| formula | space group | case | method | remark | result |
|---|---|---|---|---|---|
| BaLaAgTe2S(011) surface | Cmcm | terminated by Ag over Te | r²SCAN+rVV10 | - | γ_surf 0.54 J/m2 |
| Ag2ZnSnS4 | I-4 | (001) surface, ending in half a plane of AgZn over 2 S, from the bulk band edges | r2SCAN meta-GGA | - | VBM depth below vacuum 4.88 eV |
| ZrMn6Sn6(0001) surface | P6/mmm | terminated by 2 Sn over Sn and, on the other side, terminated by Sn over 3 Mn | r2SCAN meta-GGA | - | mean specific surface energy 0.82 J/m2; tensile surface stress averaged over both faces and all in-plane directions 1.2 N/m |
| monoclinic HfO2 | P21/c | Ba on Hf's site next to Ta on Hf's site | HSE06 hybrid DFT | the host may rearrange around Ba_Hf–Ta_Hf(+2); a lower state of Ba_Hf–Ta_Hf(+2) may be missing; shallow levels aren't counted | highest stable charge state 2 e |
| AlB2-type YbB2(0001) surface | - | terminated by half a plane of Yb over 2 B | r2SCAN meta-GGA | - | WF 2.96 eV |
| BaSr2MgSi2O8 | P-3m1 | Mg-site vacancy | r²SCAN with HSE06 band edges | - | (−1/−2) double acceptor level above the valence band 1.31 eV; (−1/−2) double acceptor level below the conduction band 5.35 eV |
| Tl2GeSe3 | P-1 | Se antisite on the Ge site | HSE06 hybrid DFT | - | (+2/0) transition level above the valence band 0.55 eV; (+2/0) transition level below the conduction band 1.05 eV; (0/−1) acceptor level above the valence band 0.79 eV; (0/−1) acceptor level below the conduction band 0.80 eV; (−1/−2) double acceptor level above the valence band 0.81 eV; (−1/−2) double acceptor level below the conduction band 0.79 eV |
| FeSnF4(100) surface | P-1 | terminated by half a plane of Fe over F, from the bulk band edges | HSE06 hybrid DFT | - | VBM depth below vacuum 5.34 eV |